Calculated properties

alpha-GaN, gallium vacancy, charge 0, spin 3/2, about C3v symmetry, nucleus: Ga with 4 N at 1.95 to 1.96 Å, 3.56 Å from the atom with the most spin, mean of 3 alike by PBEsol on HSE06 geometries => ⁶⁹Ga nuclear quadrupole coupling eQV_zz/h 2.05 MHz, site spin magnetisation (Voronoi-cell integration) -0.001 electrons
beta-Ga2O3 (#12), oxygen interstitial, charge +1, spin 1/2, about C1 symmetry, nucleus: Ga with 4 O at 1.83 to 1.88 Å, 2.84 Å from the atom with the most spin by PBEsol on HSE06 geometries => ⁶⁹Ga nuclear quadrupole coupling eQV_zz/h 18.9 MHz, site spin magnetisation (Voronoi-cell integration) -0.001 electrons
InGaZnO4 (#10), complex formed by aluminum substituting for zinc and an indium vacancy, Ga and Zn ordered in rows, charge -1, spin 1/2, on the In site with 6 O at a mean 2.19 Å, about Cs symmetry, nucleus: Ga with 5 O at 1.87 to 2.17 Å, 3.7 Å from the atom with the most spin, mean of 2 alike by PBEsol on HSE06 geometries => ⁶⁹Ga nuclear quadrupole coupling eQV_zz/h 7.80 MHz, site spin magnetisation (Voronoi-cell integration) 0.000 electrons